First-principles data

Q: What does r2SCAN give for the bcc Mo(110) / 4 atomic planes of hcp Ru(0001) / bcc Mo(110) junction (listed from the bottom up, matched at 14:15:14 surface cells, strained by up to 1.8%, each crystal's close-packed rows turned from the last one's by 11° then 11°) (remark: an idealized interface)?
A: The interlayer spacing (between the lower Mo and the Ru) is 2.27 Å and the shortest Mo-Ru distance (between the lower Mo and the Ru) is 2.43 Å.